NbSi5C6 [P3m1] / vdW-DF3-opt1 / computed band gap: 0.00 eV
FrCsAg2Te2 [P-3m1, no. 164] / HSE06 / computed band gap: 1.25 eV
As2SSe2 [C2/m, no. 12] / HSE06+D3(BJ) / computed band gap: 0.67 eV; vs experimental value: As2SSe2 (amorphous): optical gap = 1.94 eV
NaCuC2 [P4/mmm, no. 123] / HSE06 / computed band gap: 2.20 eV
Bi3AlS6 [R3m, no. 160] / TASK / computed band gap: 1.94 eV
Zn3MoO6 [R3, no. 146] / RS-DDH / computed band gap: 3.43 eV
BaMnGa2Ge [P4/mmm, no. 123] / HSE06 / computed band gap: 0.00 eV
SnSi3Ge6 [Cm, no. 8], +3.38% shear strain between [010] and [100] / TASK / computed band gap: 0.74 eV
Al4BP5 [I-4m2, no. 119] / PBEsol+D3(BJ) / computed band gap: 0.91 eV
δ-TiN, +1% biaxial strain in the (001) plane / LDA / computed band gap: 0.00 eV; vs experimental value: unstrained TiN (rock-salt (B1), Fm-3m): band gap = 0 eV (a metal, no gap)
AgGaS2 [Cc, no. 9], on the lattice of AuGaS2 / HSE06 / computed band gap: 2.28 eV; vs experimental value: unstrained AgGaS2 (I-42d): band gap = 2.73 eV
KTlLi3I5 [Cm, no. 8] / HSE06 / computed band gap: 4.45 eV
Ge2LaNbO6 [R3] / HSE06 / computed band gap: 3.46 eV
BaMg3 [P63/mmc], on the lattice of CaMg3 / r2SCAN / computed band gap: 0.00 eV
Ba2AlTaO6 [Fm-3m, no. 225] / DD-RSH-CAM / computed band gap: 6.48 eV
HfZr2TiO8 [I-42m, no. 121], +2% biaxial strain in the (001) plane / TASK / computed band gap: 4.30 eV
CsRbH4N2 [Pm, no. 6], +3% biaxial strain in the (001) plane, other dimensions held / optB86b-vdW / computed band gap: 1.90 eV
Ge2Si3C3 [P3m1] / PBEsol / computed band gap: 0.00 eV
CaInVF6 [P312, no. 149], -2.25% uniaxial strain along [0001], other dimensions held / PBEsol+DMFT / computed band gap: 1.54 eV
Ga4P3As [P3m1, no. 156] / N12-SX / computed band gap: 1.95 eV; vs experimental value: GaP0.75As0.25 (alloy, F-43m): band gap = 2.12 eV (300 K, indirect, single-crystal epitaxial film, optical measurement)
Ca2Co4Si2GeSb [Amm2] / LDA / computed band gap: 0.00 eV
KLiGa2S4 [I-4, no. 82] / PBEsol / computed band gap: 2.57 eV
bcc Nb, -0.75% uniaxial strain along [001] / HSE03+SOC / computed band gap: 0.00 eV; vs experimental value: unstrained Nb (Im-3m): band gap = 0 eV (a metal, no gap)
BaSr2Au3O6 [C2/m, no. 12] / HSE03 (remark: doubtful: the run may have ended in a false, metastable or unconverged electronic or spin state) / computed band gap: 0.00 eV
Cd3Hg2Se5 [I-4m2, no. 119], +1% uniaxial strain along [100] / HSE12 / computed band gap: 0.98 eV
LaLuS2F2 [C2/m, no. 12] / DD-RSH-CAM+SOC / computed band gap: 3.70 eV
NbTiCN [R3m, no. 160] / TM / computed band gap: 0.00 eV
YTeBr [Pmmn, no. 59], +2% biaxial strain in the (001) plane, other dimensions held / GW (G0W0@HSE06) / computed band gap: 2.81 eV
Ga3AlP4 [P-4m2, no. 115], +0.75% biaxial strain in the (001) plane / r2SCAN / computed band gap: 1.77 eV
Pb2MgSnTe4 [R-3m, no. 166] / PBEsol / computed band gap: 0.31 eV
Mg2NiCu [P4/mmm, no. 123] / LDA / computed band gap: 0.00 eV
NaYSeTe [I212121, no. 24], +1.6% biaxial strain in the (001) plane, other dimensions held / HSE06 / computed band gap: 3.05 eV